Simulation summary

## rock-salt BaO with 1 Mg for Ba in 16 formula units, stress-free, space group R3m, pseudocubic axes a ≤ b ≤ c
r2SCAN+rVV10 results
remark: not checked against measurements; includes local shifts around the defects
mean polar displacement of Ba along a: 0.057 Å
mean polar displacement of Ba along b: 0.057 Å
mean polar displacement of Ba along c: 0.057 Å